formula; space group; system; theory; computed band gap [eV]; measured
VMoNi8; P4/m; +1.6% uniaxial strain along [100]; HSE06; 0.00; -
Pb3Sn2SSe4; R3m, no. 160; -; HSE06; 0.34; -
anatase (TiO2); -; (001) in-plane biaxial strain of -3%; PBEsol; 2.43; unstrained TiO2 (anatase, I41/amd): band gap = 3.2 eV (bulk)
intermetallic CoNiIn6; P4/mmm, no. 123; -; PBEsol; 0.00; -